Simulation summary

Within rev-vdW-DF2, O at a subsurface interstitial site of Si-terminated IrSi(011) (axes b < a < c, the most weakly bound atom of an adsorbed layer of 5.1 O atoms/nm² (4 per cell), with the others left on the surface, most stable site up to 2.15 Å deep) (remark: the layer reconstructs the surface, and other reconstructions may be lower; a whole plane shifted sideways, so it may depend on the slab's size; metastable, as a structure with another adatom moved lies lower) is found to have a vibrational frequency of O in the fixed host (lowest of three modes) of 242 cm⁻¹, a vibrational frequency of O in the fixed host (middle of three modes) of 392 cm⁻¹ and a vibrational frequency of O in the fixed host (highest of three modes) of 635 cm⁻¹.